First-principles data

* orthorhombic CrHgSbO4 (Pnma): PBE+U ΔHf -1.4 eV per atom
* cubic NbYPb2O6 (Fm-3m): DFT (LDA) ΔHf -2.5 eV per atom